First-principles data

crystal	system	method	remark	result
AlN(10-10) slab, initially bare, with F surface coverage of 2.2 atoms per square nanometre	reaction HF(g) → F(surface) + 1/2 H2(g), 0.93 nm² cell	HSE06//r²SCAN+rVV10	not checked against measurements	mean differential reaction energy over the range from zero to this coverage -0.95 eV
initially bare amorphous HfO2, after replacing 2.5 O per nm² by 2 Cl each	reaction O(surface) + 2 HCl(g) → 2 Cl(surface) + H2O(g), 1.20 nm² cell	RPBE//r²SCAN+rVV10	not checked against measurements; a rebuilt layer, which a real surface needn't reach; one patch of a glass that a learned potential made	mean differential reaction energy over the range from zero to this coverage -1.33 eV; ΔEr averaged over the coverage interval starting at 0.8 nm⁻² and ending at this coverage -1.07 eV
initially bare NiAl(110), after adsorbing 1.1 Br per nm²	reaction 1/2 Br2(g) → Br(surface), 0.92 nm² cell	r²SCAN+rVV10	this method missed its lab check	mean differential reaction energy over the range from zero to this coverage -1.92 eV
Cl/Al(100) with 3.1 Cl atoms nm⁻² adsorbed on the originally clean surface	reaction 1/2 Cl2(g) → Cl(surface), 1.27 nm² cell	rev-vdW-DF2//r²SCAN+rVV10	r2SCAN+rVV10 missed its lab check; a rebuilt layer, which a real surface needn't reach	mean differential reaction energy over the range from zero to this coverage -2.21 eV; ΔEr averaged over the coverage interval starting at 0.8 nm⁻² and ending at this coverage -2.26 eV